Simulation summary

Within r2SCAN+rVV10, CuSO4·5H2O (P-1) is found to have a shortest H–O bond length of 0.97 Å, a shortest S–O bond length of 1.48 Å and a shortest Cu–O bond length of 1.91 Å.